First-principles data

M'-type YTaO4, oxygen vacancy (V(O)), at (x, y, z) = (0.27, 0.44, 0.99), Wyckoff 4g by r2SCAN with HSE06 band edges => unpaired electrons (charge +2) 0.00, unpaired electrons (charge +1) 1, unpaired electrons (charge 0) 0.00, unpaired electrons (charge -1) 1, unpaired electrons (charge -2) 0.00
Mg3Al2Si3O12 in Ia-3d, silicon-on-aluminum antisite (Si(Al)) by r2SCAN with HSE06 band edges (remark: further charges may be stable) => unpaired electrons (charge +1) 0.00, unpaired electrons (charge 0) 1